r2SCAN predicts that the Al$_{Ga}$-H$_{i}$ associate in GaInO$_{4}$Zn (P2/m) (Ga and Zn ordered in rows, charge +1) (remark: such values missed their lab check, which had only other elements) has an initial-state Zn 2p binding-energy shift from the perfect crystal (mean over 2 atoms 2.7 Å from the defect's centre) of 0.68 eV, an initial-state In 3d binding-energy shift from the perfect crystal (one atom 3.0 Å from the defect's centre) of 0.48 eV, an initial-state Ga 2p binding-energy shift from the perfect crystal (one atom 3.3 Å from the defect's centre) of 0.63 eV, an initial-state Zn 2p binding-energy shift from the perfect crystal (mean over 2 atoms 3.9 Å from the defect's centre) of 0.44 eV and an initial-state Zn 2p binding-energy shift from the perfect crystal (mean over 2 atoms 4.2 Å from the defect's centre) of 0.25 eV.
r2SCAN gives the N$_{O}$-S$_{O}$ associate in wurtzite OZn (P6$_{3}$mc) (charge -1) (remark: such values missed their lab check, which had only other elements) an initial-state Zn 2p binding-energy shift from the perfect crystal (one atom 1.2 Å from the defect's centre) of -0.23 eV, an initial-state Zn 2p binding-energy shift from the perfect crystal (mean over 2 atoms 2.5 Å from the defect's centre) of -0.61 eV, an initial-state Zn 2p binding-energy shift from the perfect crystal (one atom 2.7 Å from the defect's centre) of 0.12 eV, an initial-state Zn 2p binding-energy shift from the perfect crystal (one atom 2.8 Å from the defect's centre) of 0.10 eV, an initial-state Zn 2p binding-energy shift from the perfect crystal (one atom 3.4 Å from the defect's centre) of -0.65 eV and an initial-state Zn 2p binding-energy shift from the perfect crystal (one atom 3.6 Å from the defect's centre, the lower in value of 2 sorts there) of -0.40 eV.